First-principles data

| Crystal | Case | Method | Remark | Harmonic frequency [cm-1] |
|---|---|---|---|---|
| hydroxylated α-cristobalite SiO<sub>2</sub>(101) (single silanols, 4.9 OH/nm²) | band of the torsion of OH bonded to Si (one mode per cell) at the reacting site before the step Hf-O-H* + ZrCl4 → Hf-O-ZrCl3* + HCl (earlier: HfCl4 binds at O-H and loses Cl as HCl, then H2O replaces the grafted group's Cl with OH, releasing HCl (three times)), simulation cell of 1.6 nm² | DFT (PBEsol) | such values missed their lab check in r2SCAN+rVV10 | 869 |